Relaxed structures from a DFT study of these cases:
- cleavage on the (100) plane of ZrO2 (P42/nmc); tetragonal structure
- the (100) surface of ZrO2 (P42/nmc); tetragonal structure, cut between atomic planes 1.80 Å apart, with Zr and O outermost on both sides

They can include metastable forms, forms that only their symmetry keeps from distorting, and reference structures, such as a clean host or a free molecule. Many lattices were held, and may come from another functional. Learned potentials proposed many of the starting structures, and made any amorphous part.

A slab (20 O and 10 Zr atoms), relaxed in r2SCAN with the first 6 atoms held:
30
Lattice="3.6014 0 0 0 5.2276 0 0 0 28.7" pbc="T T F"
O 1.801 1.584 13.453
O 1.801 4.198 13.453
Zr 0.001 5.227 13.453
O 0.001 1.028 15.253
Zr 1.801 2.613 15.253
O 0.001 3.642 15.253
O 1.8 0.551 6.143
O 1.8 3.324 6.077
Zr 3.6 4.464 6.437
Zr 1.8 1.913 7.65
O 3.601 3.08 7.911
O 3.6 0.529 7.992
O 1.796 1.454 9.76
O 1.804 4.106 9.94
Zr 0.005 5.092 9.998
O 3.601 1.039 11.641
Zr 1.802 2.553 11.553
O 0.002 3.614 11.662
O 1.8 4.226 17.044
O 1.802 1.573 17.065
Zr 3.601 0.059 17.153
Zr 1.796 2.748 18.708
O 3.6 3.734 18.766
O 0.005 1.158 18.946
O 1.803 2.084 20.715
O 1.802 4.759 20.796
Zr 0.002 0.699 21.057
Zr 1.803 3.376 22.269
O 0.002 2.061 22.563
O 0.002 4.516 22.629
